Simulation summary

compound	space group	system	method	remark	result
θ-alumina	-	Mg_Al center, Al site with 6 O ligands, mean bond length 1.93 Å, net spin moment 2 μB when the charge is +1 and 1 μB when it is 0	hybrid DFT (HSE06)	-	(+/0) thermodynamic transition level above the valence band edge 0.19 eV; (+/0) thermodynamic transition level below the conduction band edge 6.38 eV
Si vacancy defect near the (111) Si/Si3N4 interface	-	site coordinated to 4 Si in the Si layer, 1.7 Å from interface 1, Fermi level at the top of the Si valence band, with respect to elemental Si	hybrid DFT (HSE06)	one site in one model; the defect moves or rebonds away from this site; not checked against measurements	defect formation energy in charge state +2 2.55 eV; defect formation energy in charge state +1 2.68 eV; defect formation energy in charge state 0 2.07 eV
free-standing (111) slab of polar orthorhombic (Pca21) Hf0.5Zr0.5O2 with 5 cation layers	-	polarization along c, alternating Hf and Zr planes, 2 F⁻ adsorbed on the positive surface and as many O replaced by F on the negative surface per 45 Å² cell	r²SCAN on r²SCAN+rVV10 geometries	not checked against measurements; includes the effect of the field from its faces' net charge	area-normalized excess energy ΔE/2A (average of both faces, relative to the crystal and free HF and H2O at 0 K) 0.391 J/m^2; energy with respect to the bulk monoclinic (P21/c) phase and isolated HF and H2O molecules at 0 K 165.4 meV per cation
cleavage of the Si–N bond of the silicon nitride cluster model Si(NH2)3-NH2 by HF in aqueous solution	-	4 additional explicit water molecules, 1 M etchant, associative mechanism	r²SCAN-D4/SMD//B3LYP-D4	this method missed its lab check	ΔG of the reactant complex vs. separated reactants (25 °C) -11.3 kJ/mol; Gibbs free energy of the first transition state (Si-F bond formation) relative to the separated reactants at 25 °C 7.0 kJ/mol; ΔG(INT) vs. separated reactants (adduct, 25 °C) -54.3 kJ/mol; Gibbs free energy change ΔG on going from the separated reactants to the second TS (Si–N scission) at 25 °C -31.0 kJ/mol; relative Gibbs energy of the post-reaction complex (25 °C, separated reactants as zero) -105.4 kJ/mol
atomic O adsorbed on Ru/Si-terminated CsCl-type RuSi(110) precovered with 6.2 CO per nm²	-	surface cell area 0.97 nm²	rev-vdW-DF2	this method missed its lab check on clean surfaces	E_f (vs. H2O(g), H2(g)) -0.39 eV; adsorption energy penalty vs. the clean surface (positive = weaker binding) -0.16 eV
antipolar orthorhombic (Pbca) ZrO2 co-doped with 12.5 cat.% La and 6.25 cat.% W	-	σ = 0, single SQS configuration, Zr26La4W2O64	DFT (LDA)	not checked against measurements	shortest pseudocubic lattice parameter 5.064 Å; pseudocubic lattice parameter bpc, with apc ≤ bpc ≤ cpc 5.100 Å; longest pseudocubic lattice constant 5.262 Å
orthorhombic iridium monosilicide	Pnma	Mg_i migration, cell setting with b < a < c	optB86b-vdW on r²SCAN geometries	not checked against measurements	migration energy along [010] 1.15 eV; migration barrier within the (100) plane 1.63 eV; 3D migration barrier 2.09 eV; transition-state solution energy of Mg, highest saddle, vs. elemental bulk Mg 2.63 eV; relative energy of the true interstitial configuration, referenced to the most stable configuration with the atom on a host site 0.88 eV; Em for the direct interstitial mechanism, solute never residing on a host site 0.75 eV
MgCl2 (bulk)	R-3m	etch reaction MgCl2(s) + Hdmae(g) → MgCl(dmae)(g) + HCl(g) (dmae = 2-dimethylaminoethoxide)	ωB97M-V//r²SCAN+rVV10	only r2SCAN+rVV10 has a lab check's verdict	overall reaction energy, normalized per atom removed 2.69 eV
an O vacancy with added S near the interface of amorphous Al2O3 on amorphous InGa3Zn2O8	-	0.3 Å into the amorphous InGa3Zn2O8 from interface 1	hybrid DFT (HSE06)	one site in one model; one charge is only metastable; the glass itself may hold the carrier; the passivant doesn't stay bonded at the defect; includes a wider rearrangement of the stack; an unsure charge correction; its depth differs with its charge; this method missed its lab check	(+6/+5) charge transition level above the a-InGa3Zn2O8 VBM 3.20 eV
monoclinic HfO2	P21/c	Zr on Hf's site next to interstitial Cu, charge +2, spin 1/2, about C1 symmetry, nucleus: Hf with 7 O at 2.04 to 2.23 Å and 1 Cu at 2.55 Å, 2.55 Å from the atom with the most spin, the lower in isotropic coupling's size of 2 such	r²SCAN on HSE06 geometries	-	net unpaired spin inside the atomic Voronoi polyhedron -0.006 electrons
wurtzite GaN	P63mc	Sc on Ga's site next to a vacancy of Ga, in its lowest form at each charge	hybrid DFT (HSE06)	not checked against measurements	change in defect formation energy at -1.5% volumetric strain under hydrostatic deformation, charge state -2, Fermi level at the VBM 160 meV; change in defect formation energy at +1.5% volumetric strain under hydrostatic deformation, charge state -2, Fermi level at the VBM -175 meV; change in defect formation energy at -2% biaxial strain in the (001) plane for charge state -2, with the Fermi level at the VBM 276 meV; change in defect formation energy at +2% biaxial strain in the (001) plane for charge state -2, with the Fermi level at the VBM -736 meV; E_form(ε = -1%) − E_form(ε = 0), uniaxial σ ∥ [100], q = -2, EF = EV, lowest-energy orientation -29 meV; E_form(ε = +1%) − E_form(ε = 0), uniaxial σ ∥ [100], q = -2, EF = EV, lowest-energy orientation -158 meV
B-O cleavage by aqueous OH⁻ etchant in a B(OH)2-OSi(OH)3 cluster model of BSG (borosilicate glass)	-	no further explicit waters, etchant at 1 mol/L, associative path	LC-ωPBE-D3(BJ)/SMD//B3LYP-D4	this method missed its lab check; the change with temperature is unreliable; with so few waters the barrier may be far off	log10 of the per-bond transition state theory rate in s⁻¹ at 80 °C in 1 M etchant 4.0